Calculations on Bi3Sr [Pm-3m, no. 221] with DFT (PBEsol) yield a bulk modulus of 49 GPa.
With DFT-LDA, we obtain for Ba2HfO4 [I4/mmm, no. 139] a volume of 16.1 Å³ per atom.